aqueous species Pd(C$_{3}$H$_{2}$O$_{4}$)$_{2}$²⁻, square planar, singlet, ligand bound by 4 carboxyl O; ligand, in any protonation state: malonate; B3LYP-D4/C-PCM with no outer waters; highest normal-mode frequency (harmonic) 3165 cm⁻¹
aqueous species Ge(C$_{2}$H$_{4}$O$_{2}$)(OH)$_{4}$²⁻, octahedral, singlet, ligand bound by 2 alcohol O; ligand, in any protonation state: ethylene glycol; B3LYP-D4/C-PCM with no outer waters; highest normal-mode frequency (harmonic) 3819 cm⁻¹
aqueous [Mo(C2H5O7P2)(OH)(H2O)3]⁻, octahedral, quartet, ligand bound by 2 phosphoryl O, protonated at alcohol O and phosphoryl O; ligand, in any protonation state: 1-hydroxyethane-1,1-diphosphonate; B3LYP-D4/C-PCM with no outer waters; highest normal-mode frequency (harmonic) 3802 cm⁻¹
[Cr(C$_{2}$H$_{4}$NO$_{2}$)(OH)(H$_{2}$O)$_{3}$]+ in aqueous media, octahedral, quartet, ligand bound by 1 amine N and 1 carboxyl O; ligand, in any protonation state: glycinate; B3LYP-D4/C-PCM with no outer waters; highest normal-mode frequency (harmonic) 3805 cm⁻¹
[Ni(C$_{3}$H$_{4}$N$_{2}$)$_{2}$(OH)(H$_{2}$O)$_{3}$]+ in aqueous media, octahedral, triplet, ligand bound by 2 ring N, protonated at ring N ×2; ligand, in any protonation state: imidazole; B3LYP-D4/C-PCM with no outer waters; highest normal-mode frequency (harmonic) 3832 cm⁻¹
aqueous species As(C$_{2}$H$_{4}$NO$_{2}$)(OH)$_{3}$⁻, seesaw, singlet, ligand bound by 1 amine N; ligand, in any protonation state: glycinate; B3LYP-D4/C-PCM with no outer waters; highest normal-mode frequency (harmonic) 3778 cm⁻¹
[Mg(C$_{3}$H$_{3}$O$_{4}$)(H$_{2}$O)$_{4}$]+ in aqueous media, octahedral, singlet, ligand bound by 2 carboxyl O, protonated at carboxyl O; ligand, in any protonation state: malonate; B3LYP-D4/C-PCM with no outer waters; highest normal-mode frequency (harmonic) 3841 cm⁻¹
[VO(H$_{2}$PO$_{4}$)(H$_{2}$O)$_{4}$]+ in aqueous media, distorted octahedral, doublet, ligand bound by 1 phosphoryl O, protonated at phosphoryl O ×2; ligand, in any protonation state: phosphate; B3LYP-D4/C-PCM with no outer waters; highest normal-mode frequency (harmonic) 3819 cm⁻¹
[Co(C$_{4}$H$_{5}$NO$_{4}$)(H$_{2}$O)$_{3}$](aq), octahedral, quartet, ligand bound by 1 amine N and 2 carboxyl O; ligand, in any protonation state: L-aspartate; B3LYP-D4/C-PCM with no outer waters; highest normal-mode frequency (harmonic) 3833 cm⁻¹
[Co(C$_{3}$H$_{4}$N$_{2}$)(H$_{2}$O)$_{5}$]³⁺ dissolved in water, octahedral, singlet, ligand bound by 1 ring N, protonated at ring N; ligand, in any protonation state: imidazole; B3LYP-D4/C-PCM with no outer waters (remark: a species may have a lower form); highest normal-mode frequency (harmonic) 3769 cm⁻¹
[Fe(C$_{9}$H$_{6}$NO)(H$_{2}$O)$_{4}$]²⁺ complex in water, octahedral, sextet, ligand bound by 1 phenolic O and 1 ring N; ligand, in any protonation state: 8-hydroxyquinolinate; B3LYP-D4/C-PCM with no outer waters (remark: a ligand is largely a radical, so the oxidation state is only formal); highest normal-mode frequency (harmonic) 3825 cm⁻¹
aqueous species Sn(C$_{2}$H$_{6}$O$_{7}$P$_{2}$)(OH)(H$_{2}$O)⁻, distorted seesaw, singlet, ligand bound by 2 phosphoryl O, protonated at alcohol O and phosphoryl O ×2; ligand, in any protonation state: 1-hydroxyethane-1,1-diphosphonate; B3LYP-D4/C-PCM with no outer waters; highest normal-mode frequency (harmonic) 3834 cm⁻¹